Computed values

The model's 3 W atoms bonded to five W and three O in the electrode in a stack of W(110)/a-HfO₂/W(110) (+6.2 O/nm²) was studied in PBEsol on r2SCAN geometries (remark: atoms' shifts narrowly missed their lab check; one small model of the interface; the stack has a lower, rebuilt form), where its initial-state ⟨ΔEB⟩ of W 4f referenced to the mean line inside the electrode equals 0.73 eV, its minimum W 4f initial-state CLS with respect to the average line position in the electrode interior equals 0.59 eV and its maximum W 4f initial-state CLS with respect to the average line position in the electrode interior equals 0.85 eV.
Within PBEsol on r2SCAN geometries, the model's 2 W atoms bonded to ten W and one Si in the electrode in a stack of W(110)/a-SiO₂/W(110) (+1.8 O/nm²) (remark: atoms' shifts narrowly missed their lab check; one small model of the interface; the stack has a lower, rebuilt form) is found to have an initial-state ⟨ΔEB⟩ of W 4f referenced to the mean line inside the electrode of -0.44 eV, a minimum W 4f initial-state CLS with respect to the average line position in the electrode interior of -0.44 eV and a maximum W 4f initial-state CLS with respect to the average line position in the electrode interior of -0.44 eV.